polar orthorhombic (Pca21) ZrO2 with La on 6.25% of the cation sites and Ta on 6.25% of the cation sites, (001) film at -2% biaxial strain, one quasi-random Zr28La2Ta2O64 cell, uniform polarization reversal with the polar and spacer layers swapping roles
functional: r2SCAN+rVV10
remark: this method missed its lab check; real films switch at far lower fields
intrinsic coercive field from the path's steepest slope (forward): 8.4 MV/cm
intrinsic coercive field from the path's steepest slope (backward): 9.3 MV/cm

N,Cl-codoped polar orthorhombic ZrO2 (Pca2_1) with N on 1.56% and Cl on 1.56% of the anion sites, zero stress, Zr32O62NCl supercell, homogeneous switching via Pbcm with O atoms crossing the cation planes
functional: r²SCAN
remark: the same calculation in r2SCAN+rVV10 missed its lab check; real films switch at far lower fields
intrinsic coercive field from the path's steepest slope (forward): 13.6 MV/cm
intrinsic coercive field from the path's steepest slope (backward): 13.4 MV/cm

cation-codoped polar orthorhombic HfO2 containing Sr (3.12% of cation sites) and Mo (3.12% of cation sites), cell relaxed to zero stress, single Hf30SrMoO64 SQS, all units switched together via the tetragonal structure
functional: GGA-PBEsol
remark: the same calculation in r2SCAN+rVV10 missed its lab check; real films switch at far lower fields
intrinsic coercive field from the path's steepest slope (forward): 13.4 MV/cm
intrinsic coercive field from the path's steepest slope (backward): 12.2 MV/cm

cation-codoped polar orthorhombic HfO2 containing Sr (6.25% of cation sites) and W (6.25% of cation sites), cell relaxed to zero stress, single Hf28Sr2W2O64 SQS, all units switched together via the tetragonal structure
functional: r²SCAN
remark: the same calculation in r2SCAN+rVV10 missed its lab check; real films switch at far lower fields
intrinsic coercive field from the path's steepest slope (forward): 6.6 MV/cm
intrinsic coercive field from the path's steepest slope (backward): 7.5 MV/cm

Al/H co-substituted polar orthorhombic HfO2, Al at 3.12% of the cation sublattice and H at 1.56% of the anion sublattice, no applied stress, one quasirandom Hf31AlO63H supercell, single-domain homogeneous reversal, Pbcm-mediated, O crossing from one side of the cation planes to the other
functional: r2SCAN+rVV10
remark: this method missed its lab check; real films switch at far lower fields
intrinsic coercive field from the path's steepest slope (forward): 18.4 MV/cm
intrinsic coercive field from the path's steepest slope (backward): 14.8 MV/cm

cation-codoped polar orthorhombic HfO2 containing Sr (6.25% of cation sites) and Ta (12.5% of cation sites), cell relaxed to zero stress, single Hf26Ta4Sr2O64 SQS, all units switched together via the tetragonal structure
functional: GGA-PBEsol
remark: the same calculation in r2SCAN+rVV10 missed its lab check; real films switch at far lower fields
intrinsic coercive field from the path's steepest slope (forward): 12.3 MV/cm
intrinsic coercive field from the path's steepest slope (backward): 15.6 MV/cm

wurtzite Zn0.67Mg0.33O with Zr on 4.17% of the cation sites and compensating vacancies on 4.17% of the cation sites, stress-free, one quasi-random Zn28Mg16Zr2O48 cell, uniform polarization reversal through the layered hexagonal structure
functional: r²SCAN
remark: the same calculation in r2SCAN+rVV10 missed its lab check; real films switch at far lower fields
intrinsic coercive field from the path's steepest slope (forward): 6.3 MV/cm
intrinsic coercive field from the path's steepest slope (backward): 7.0 MV/cm

polar orthorhombic (Pca21) Hf0.5Zr0.5O2 with Sc on 3.12% of the cation sites and H on 1.56% of the anion sites, stress-free, one quasi-random Zr16Hf15ScO63H cell, uniform polarization reversal with oxygen crossing the cation planes, through Pbcm
functional: GGA-PBEsol
remark: the same calculation in r2SCAN+rVV10 missed its lab check; real films switch at far lower fields
intrinsic coercive field from the path's steepest slope (forward): 15.6 MV/cm
intrinsic coercive field from the path's steepest slope (backward): 15.6 MV/cm